DFT results

Within HSE06+D3, Ag2ZnGeTe4 in #82 is found to have a calculated direct gap E_g^dir of 1.05 eV, a calculated E_gap with SO coupling of 0.83 eV, a ρ of 6.17 g/cc and an energy relative to competing phases of 20 meV atom⁻¹. AgCuBeGeS4 in #82 was studied in r²SCAN, where its formation energy equals -0.56 eV atom⁻¹.